Calculated properties

According to DFT (PBE), ScTaMo2 in P2/m (+1% biaxial strain in the (001) plane) has a longest distance from Ta to its first shell of neighbours of 3.296 Å and a strain normal to the (001) plane of -1.073 %.

At the PET-OMat-S (machine-learned potential) level, Zn<sub>2</sub>TeS in P-4m2 (remark: without LO-TO splitting) shows a highest zone-center phonon frequency of 247 cm⁻¹.